Calculated properties

Q: What does r²SCAN+rVV10 give for Ti₄CN₂(012) surface in Cmcm, #63?
A: The surface energy γ is 2.45 J/m2.

Q: What does HSE06 hybrid DFT give for Ba2MgGe2O7 in P-421m?
A: The calculated energy band gap is 5.56 eV.

Task: estimate the the study of a defect (r²SCAN, against HSE06's band edges) result for substitutional Tl on the Mg site in Zn₄MgO₅ in P3m1, #156.
Answer: defect formation energy E_f (EF at midgap, most favorable chemical potentials) 0.31 eV

Task: estimate the RPA, on RPBE's structures result for GaIr₂Sm₂(112) surface in Immm, #71.
Answer: E_ads^RPA(CO) -1.32 eV

Q: What does HSEsol give for Rb3Nb(O2)4 in I-42m?
A: The calculated energy band gap is 4.62 eV.

Q: What does r²SCAN+rVV10 give for In₇PdAg₈Te₈Se₈ in C2, #5?
A: The bulk modulus is 42 GPa.

Q: What does r2SCAN meta-GGA give for InAu₅ in R32, #155?
A: The average volume per atom is 18.1 Å³/atom.

Q: What does r²SCAN+rVV10 give for the (102) surface of chalcopyrite LiInTe2 in I-42d?
A: The surface energy γ is 0.45 J/m2.

Task: estimate the r2SCAN meta-GGA result for Ru₂SrB₂ in Fddd, #70.
Answer: net spin moment 0.00 μB/atom

Task: estimate the r2SCAN meta-GGA result for Rh₄La₃Ge₄ in Immm, #71.
Answer: formation enthalpy -0.99 eV per atom

Q: What does r²SCANh give for ZrCrAgS₄ in Imma, #74?
A: The net spin moment is 0.00 μB/atom.

Q: What does the study of doping limits (r²SCAN, against HSE06's band edges) give for praseodymium stannate pyrochlore?
A: The n-type doping limit (E_CBM − EF) is -0.044 eV and the p-type Fermi-level pinning energy above the valence-band maximum is 1.02 eV.

Q: What does r2SCAN meta-GGA give for RuTa₁₁Si₂₄ in C2, #5?
A: The average volume per atom is 14.2 Å³/atom.

Task: estimate the HSE06 hybrid DFT result for SnSr₃H₂ in Cmcm, #63.
Answer: formation enthalpy -0.65 eV per atom

Q: What does r²SCAN+rVV10 give for Cd₄Te₃Se(331) surface in P4̄3m, #215?
A: The surface energy γ is 0.47 J/m2.

Task: estimate the r2SCAN meta-GGA result for pyrochlore calcium pyrotantalate.
Answer: Fröhlich coupling constant for electrons 2.50, electron Fröhlich polaron binding energy E_pol 200.0 meV, mp* (large electron polaron) 1.310 m_0, dimensionless Fröhlich parameter α (holes) 4.25, Eb of the large hole polaron 349.0 meV and effective mass of the large hole polaron 7.218 m_0

Task: estimate the r2SCAN meta-GGA result for MoVZr in Imma, #74.
Answer: calculated density 7.59 g/cc, energy above the convex hull of competing phases -8 meV per atom, cohesive energy Ec 5.43 eV per atom and DOS at the Fermi level 0.96 per eV per atom

Q: What does r2SCAN meta-GGA give for PdNi₂Hf₂(201) surface in P4/mbm, #127 (no spin)?
A: The surface energy γ is 1.95 J/m2.

Q: What does r2SCAN meta-GGA give for Ti₂ZrHfP₂ in I4mm, #107?
A: The calculated density is 7.28 g/cc, the energy above the convex hull of competing phases is 9 meV per atom, the cohesive energy Ec is 5.94 eV per atom and the DOS at the Fermi level is 0.42 per eV per atom.

Task: estimate the r2SCAN meta-GGA result for Al₂YN₃ in Cmc2₁, #36.
Answer: average volume per atom 12.4 Å³/atom

Q: What does r2SCAN meta-GGA give for AuZn5 in P-62m?
A: The bulk modulus is 112 GPa.

Q: What does HSE06 with spin-orbit coupling where it matters, averaged at 300 K, over all directions give for cubic boron monoarsenide?
A: The average effective mass of holes with the HSE06 hybrid functional is 0.33 m_0.

Q: What does r2SCAN meta-GGA give for MgRuGa2 in Cmcm?
A: The net spin moment is 0.00 μB/atom.

Task: estimate the HSE06 hybrid DFT result for Sn₇Cu₄S₁₆ in R3m, #160.
Answer: net spin moment 0.00 μB/atom